compound & space group & case & theory & result \\
\hline
K2CuCoH6 & - & slab model of the (11-20) surface, ~11 Å thick, indexed on the ordered crystal's axes, outermost H replaced by Br & HSE06 & CBM depth below vacuum 4.66 eV \\
YAl & Pm-3m & - & GGA-PBEsol & near-Fermi-level density of states (DOS, window half-width ≈ 0.2 eV) 0.346 states/eV per atom; average vF 5.478 10⁵ m/s \\
tetragonal Fe8Sn (001) & I4/mmm, #139 & t_film = 7.1 Å & GGA-PBEsol & nearest-neighbor distance averaged over all atoms 2.454 Å; distance between the top and bottom atomic planes of the slab 6.449 Å; smallest interatomic separation 2.344 Å \\
trigonal KSr2Nb3O9 & P-3m1, #164 & substitutional Ba on the Sr site, sublattice concentration 1/4 & GGA-PBEsol & substitution energy E_sub -0.11 eV \\